| compound | system | functional | remark | result |
|---|---|---|---|---|
| gaseous SiMe(NHMe) | name: methyl(methylamido)silicon | binary-encounter-Bethe (BEB) theory on G0W0 levels//ωB97X-D3(BJ) | this method missed its lab check | peak total electron-impact ionization cross section 12.7 Å² |
| gaseous Rh(CO)2(NO) | name: dicarbonyl(nitrosyl)rhodium | binary-encounter-Bethe (BEB) theory on G0W0 levels//ωB97X-D3(BJ) | not checked against measurements | peak total electron-impact ionization cross section 15.6 Å²; electron energy at the peak of the ionization cross section 87 eV |
| gaseous PtCl2(cod) | name: dichloro(1,5-cyclooctadiene)platinum | binary-encounter-Bethe (BEB) theory on G0W0 levels//ωB97X-D3(BJ) | not checked against measurements | peak total electron-impact ionization cross section 34.8 Å²; electron energy at the peak of the ionization cross section 71 eV |
| gaseous Se(NH2)(OtBu) | name: amido(tert-butoxo)selenium | binary-encounter-Bethe (BEB) theory on G0W0 levels//ωB97X-D3(BJ) | this method missed its lab check | peak total electron-impact ionization cross section 20.4 Å² |
| gaseous HfF4(C2H4) | name: (ethylene)tetrafluorohafnium | binary-encounter-Bethe (BEB) theory on G0W0 levels//ωB97X-D3(BJ) | not checked against measurements | peak total electron-impact ionization cross section 13.2 Å²; electron energy at the peak of the ionization cross section 100 eV |
| gaseous SnCl3(OCH2CF3) | name: trichloro(2,2,2-trifluoroethoxo)tin | binary-encounter-Bethe (BEB) theory on Hartree-Fock orbitals with an ωB97M-V threshold | this method missed its lab check | peak total electron-impact ionization cross section 18.6 Å² |
| gaseous MoCl5(OMe2) | name: pentachloro(dimethyl ether)molybdenum | binary-encounter-Bethe (BEB) theory on G0W0 levels//ωB97X-D3(BJ) | not checked against measurements | peak total electron-impact ionization cross section 30.6 Å²; electron energy at the peak of the ionization cross section 70 eV |
| gaseous P(O)H2 | name: dihydridooxophosphorus | binary-encounter-Bethe (BEB) theory on Hartree-Fock orbitals with an ωB97M-V threshold | this method missed its lab check | peak total electron-impact ionization cross section 5.15 Å² |
| gaseous B(OEt)2 | name: diethoxoboron | binary-encounter-Bethe (BEB) theory on G0W0 levels//ωB97X-D3(BJ) | this method missed its lab check | peak total electron-impact ionization cross section 16.7 Å² |
| gaseous ZrF3(NH2) | name: amidotrifluorozirconium | binary-encounter-Bethe (BEB) theory on G0W0 levels//ωB97X-D3(BJ) | not checked against measurements | peak total electron-impact ionization cross section 10.1 Å²; electron energy at the peak of the ionization cross section 101 eV |
| gaseous RuH2F | name: fluorodihydridoruthenium | binary-encounter-Bethe (BEB) theory on G0W0 levels//ωB97X-D3(BJ) | not checked against measurements; a species has a lower, rearranged form | peak total electron-impact ionization cross section 8.31 Å²; electron energy at the peak of the ionization cross section 83 eV |
| gaseous MeNHNH2 | name: methylhydrazine | binary-encounter-Bethe (BEB) theory on G0W0 levels//ωB97X-D3(BJ) | this method missed its lab check | peak total electron-impact ionization cross section 8.44 Å² |
| gaseous Ta(SiMe3)Cl4 | name: tetrachloro(trimethylsilyl)tantalum | binary-encounter-Bethe (BEB) theory on G0W0 levels//ωB97X-D3(BJ) | not checked against measurements | peak total electron-impact ionization cross section 31.7 Å²; electron energy at the peak of the ionization cross section 68 eV |
| gaseous AcOH | name: acetic acid | binary-encounter-Bethe (BEB) theory on G0W0 levels//ωB97X-D3(BJ) | this method missed its lab check | peak total electron-impact ionization cross section 8.04 Å² |
| gaseous GeMe(CF3) | name: methyl(trifluoromethyl)germanium | binary-encounter-Bethe (BEB) theory on G0W0 levels//ωB97X-D3(BJ) | this method missed its lab check | peak total electron-impact ionization cross section 11.4 Å² |
| gaseous Cu(CO) | name: carbonylcopper | binary-encounter-Bethe (BEB) theory on G0W0 levels//ωB97X-D3(BJ) | not checked against measurements | peak total electron-impact ionization cross section 7.56 Å²; electron energy at the peak of the ionization cross section 93 eV |
| gaseous ZnF(OH) | name: fluoro(hydroxo)zinc | binary-encounter-Bethe (BEB) theory on G0W0 levels//ωB97X-D3(BJ) | this method missed its lab check | peak total electron-impact ionization cross section 6.15 Å² |
| gaseous GeEt2 | name: diethylgermanium | binary-encounter-Bethe (BEB) theory on Hartree-Fock orbitals with an ωB97M-V threshold | this method missed its lab check | peak total electron-impact ionization cross section 15.3 Å² |
| gaseous EtOH | name: ethanol | binary-encounter-Bethe (BEB) theory on G0W0 levels//ωB97X-D3(BJ) | this method missed its lab check | peak total electron-impact ionization cross section 7.91 Å² |
| gaseous RuCp(SiH3)(CO) | name: carbonyl(cyclopentadienyl)(silyl)ruthenium | binary-encounter-Bethe (BEB) theory on G0W0 levels//ωB97X-D3(BJ) | not checked against measurements | peak total electron-impact ionization cross section 26.4 Å²; electron energy at the peak of the ionization cross section 72 eV |
| gaseous Fe(CO)3(PF3) | name: tricarbonyl(trifluorophosphine)iron | binary-encounter-Bethe (BEB) theory on G0W0 levels//ωB97X-D3(BJ) | not checked against measurements; a ground state's spin is unsure | peak total electron-impact ionization cross section 18.8 Å²; electron energy at the peak of the ionization cross section 104 eV |
| gaseous Ta(NtBu)(OH) | name: (tert-butylimido)(hydroxo)tantalum | binary-encounter-Bethe (BEB) theory on G0W0 levels//ωB97X-D3(BJ) | not checked against measurements; spin-contaminated | peak total electron-impact ionization cross section 22.2 Å²; electron energy at the peak of the ionization cross section 70 eV |
| gaseous BMeBr2 | name: dibromo(methyl)borane | binary-encounter-Bethe (BEB) theory on Hartree-Fock orbitals with an ωB97M-V threshold | this method missed its lab check | peak total electron-impact ionization cross section 12.2 Å² |
| gaseous NbF5(NH3) | name: amminepentafluoroniobium | binary-encounter-Bethe (BEB) theory on G0W0 levels//ωB97X-D3(BJ) | not checked against measurements | peak total electron-impact ionization cross section 12.8 Å²; electron energy at the peak of the ionization cross section 109 eV |